DFT results

[r2SCAN+rVV10//rev-vdW-DF2] SiCl4 adsorbed on the silicon-terminated (112) face of tetragonal WSi2 already covered with 18.5 tungsten atoms per square nanometer, lateral cell area: 1.24 nm² (remark: the same calculation in rev-vdW-DF2 missed its lab check on clean surfaces; an adsorbed state may be short-lived; it may split as it lands; the layer is metastable; it binds differently on the clean surface): adsorption energy relative to that on the clean surface (positive = destabilized) = -1.10 eV
[PBEsol ΔSCF on r2SCAN+rVV10 geometries] a-SiO2 (4.1 Si-CH3/nm²), C atom (in C11H20O2; bonded to 4 C; one of 2 alike) of reacted 2,2,6,6-tetramethyl-3,5-heptanedione (enol) (turned into C12H23O2 (with CH3 from the slab, on Si)), surface coverage 0.34 nm⁻² (remark: not checked against measurements; one small patch, and a learned potential made the glass; other products may be lower): core-level C 1s binding-energy shift (relative to C bonded to 4 C in gaseous Hthd, a mean over 2 such atoms) = -1.15 eV
[PBEsol ΔSCF on r2SCAN+rVV10 geometries] (0001)-oriented β-Si3N4 with 6.0 F per nm² and 6.0 NH per nm², Hf atom (in C11H13Hf; bonded to 11 C, and to F of the surface) of reacted HfCp2Me2 (split into C11H13FHf (with F from the slab, with no bond to the surface) and CH3 (on Si)), surface coverage 0.67 nm⁻² (remark: not checked against measurements; other products may be lower; less sure for a transition metal in a compound): core-level Hf 4f7/2 binding-energy shift (relative to Hf bonded to 12 C in gaseous HfCp2Me2) = 0.42 eV
[r2SCAN meta-GGA] sapphire (Al2O3), Zr-Zr pair (Zr_Al–Zr_Al), charge 0, atom: O with 2 Al at 1.83 Å and 2 Zr at 2.17 Å, 2.2 Å from the defect (remark: the ground state's spin is unsure): ground-state Bader charge of O = -1.54 e, Bader charge difference Δq of O (defective minus pristine crystal) = 0.13 e
[r2SCAN+rVV10] diffusion of the Mo vacancy along the coincidence interface of tetragonal MoSi2(110) with two sheets of graphene, cell matching 4:13, misorientation 13.9°, strain on graphene 2.1%/1.8% (remark: the same calculation in r2SCAN missed its lab check; an idealized interface): energy barrier to migration along [-111] = 2.66 eV, in-plane migration barrier perpendicular to [-111] = 2.66 eV, minimum migration barrier over directions, relative to the bulk value = -3.29 eV, migration barrier in the easiest direction minus the bulk's, plus the segregation energy = -5.50 eV
[LAK on r2SCAN geometries] amorphous InGaZnO4 (cooled at 3 K/ps), O atom (neighbours Ga at 1.83 Å (which has 4 O), Ga at 1.84 Å (4 O), In at 2.33 Å (4 O); 3.62 Å from the defect) at an O vacancy (charge 0; the missing O was bonded to 1 In, 1 Ga and 1 Zn; nearest metals Zn at 1.5 Å, In at 1.6 Å, Ga at 2.6 Å, Ga at 3.3 Å and In at 3.7 Å) (remark: such values missed their lab check; a learned potential made the glass): nuclear quadrupole coupling constant C_Q of ¹⁷O = 5.07 MHz, EFG tensor asymmetry = 0.62
[r2SCAN meta-GGA] monoclinic ZrO2 [P21/c], Ag on Zr's site, net spin 1 μB at charge -2 and 0 μB at charge -3 (remark: this method missed its lab check): E(2−/3−) - E_VBM = 2.22 eV, E_CBM - E(2−/3−) = 1.93 eV
[r2SCAN molecular dynamics] (-111) surface of monoclinic HfO2, originally clean, then Cl-substituted (O replaced by 2 Cl, 3.1 per nm²), recoil ejection of Hf from the surface, kick along the outward normal to the Hf atom, which has 5 Hf-O and 1 Hf-Cl bonds to the surface and lies 2.63 Å below the highest atom, 1.31 nm² cell at 0 K, one trajectory after a recoil of 22.56 eV, the departing fragment being the kicked atoms with any ligands that hung on them, less any that have broken away (remark: may be off, as the trajectory didn't conserve energy well): perpendicular kinetic energy of the ejecting fragment, t = 456.04 fs = 0.56 eV
[HSE06 ΔSCF] Si3N4 on the polar faces of Al0.25Ga0.75N, Si atom (bonded to 3 N at 1.73 to 1.77 Å and 1 Si at 2.64 Å; 1.3 Å from the defect's centre; 3.3 Å into the amorphous Si3N4 from the interface at the N face (000-1) of Al0.25Ga0.75N) at an N vacancy (charge -1; 4.0 Å into the amorphous Si3N4 from the interface at the N face (000-1) of Al0.25Ga0.75N) in a stack (remark: atoms' shifts narrowly missed their lab check; one small model of the interface; a bond of the stack has broken; the frozen core made Si's shifts 12% too large in test molecules): ΔEB(Si 2p) referenced to the average line position inside the a-Si3N4 layer without the defect = -1.61 eV
[r2SCAN + Kubo-Greenwood on PBEsol geometries] Ru [P6_3/mmc, no. 194], manganese atoms randomly occupying ruthenium lattice sites, concentration of 12.0 per 100 lattice sites, magnetic moments initialized parallel, no lattice vibrations, isotropic average (remark: functionals differ widely on it; some moments ended antiparallel, which may not be the lowest order; this functional tends to overestimate metals' moments): spin-up residual resistivity (spin parallel to the initial moments) = 39 micro-ohm cm, residual resistivity ρ_↓ of the spin channel antiparallel to the initial magnetic moments = 82 micro-ohm cm
[r2SCAN on HSE06 geometries] anatase (TiO2), Al-N pair (Al_Ti–N_O), charge +1, spin 1/2, about Cs symmetry, nucleus: Al with 4 O at 1.77 to 1.89 Å and 1 N at 1.88 Å, part of the defect, 1.88 Å from the atom with the most spin: ²⁷Al quadrupolar coupling constant = -7.73 MHz, Voronoi atomic spin population ρ = -0.003 electrons
[RPBE] dangling bond of Si3≡Si• type near the Si(001)/SiO2 interface (model 3), 0.8 Å into the Si from interface 2, total charge 0, reaction: Si• + HF → Si-F + H (remark: one path at one site in one model; the released atom ends up bonded, not free; the products have a lower arrangement; not checked against measurements): energy change from the isolated neutral dangling bond and gaseous HF to the final state = 0.13 eV